Simulation summary

[SOGGA] V5RhZn2 (P-4m2): density of states within about 0.2 eV of the Fermi level = 1.250 states/eV per atom
[PET-OMAD-S (machine-learned potential)] Ta5NbRu2 (I4/mmm): formation energy = -0.23 eV/atom
[PET-MAD-S 1.6+D3(BJ) (machine-learned potential)] C3BrN (P21/m): formation energy = 0.68 eV/atom
[DFT-LDA] V2MoFe (Fm-3m): lowest optical phonon at the zone centre (negative if imaginary) = 230.3 cm⁻¹